DFT results

Calculations on F at the Σ3 (111)[1-10] symmetric tilt grain boundary in bcc W (interstitial, 5.75 solute atoms per nm²) with LAK + Landauer transport (remark: the same calculation in r2SCAN missed its lab check on pure metals' clean boundaries; the solute changed the boundary's structure; may not be converged) yield a segregation-induced change in GB specific resistance of 0.29 fΩ m², an areal resistance of 1.97 fΩ m², an average reflection probability R of 59.2 % and an areal Landauer conductance of 0.3007 ×10¹⁵ S/m².
With PBEsol + SOC + Landauer transport, we obtain for H at the grain boundary of a Σ3 (112)[1-10] symmetric tilt bicrystal of fcc Ir (solute in interstitial positions, 1.38 per nm² of boundary area) (remark: the same calculation in r2SCAN missed its lab check on pure metals' clean boundaries; may not be converged) a segregation-induced change in GB specific resistance of -0.010 fΩ m², an areal resistance of 0.591 fΩ m², an average reflection probability R of 52.9 % and an areal Landauer conductance of 0.8949 ×10¹⁵ S/m².
With LAK + Landauer transport, we obtain for the Ta-doped Σ13 (510)[001] symmetric tilt GB in fcc Cu (substituted for Cu, areal solute concentration 1.02 atoms/nm²) (remark: the same calculation in r2SCAN missed its lab check on pure metals' clean boundaries; may not be converged) a segregation-induced change in GB specific resistance of 0.172 fΩ m², an areal resistance of 0.287 fΩ m², an average reflection probability R of 24.4 % and an areal Landauer conductance of 0.8508 ×10¹⁵ S/m².
Calculations on Sn solute at the (10-13)[1-210] STGB in hcp Ru (substituted for Ru, areal solute concentration 4.5 atoms/nm²) with LAK + Landauer transport (remark: the same calculation in r2SCAN missed its lab check on pure metals' clean boundaries; may not be converged) yield a segregation-induced change in GB specific resistance of 0.348 fΩ m², an areal resistance of 0.666 fΩ m², an average reflection probability R of 54.1 % and an areal Landauer conductance of 0.8116 ×10¹⁵ S/m².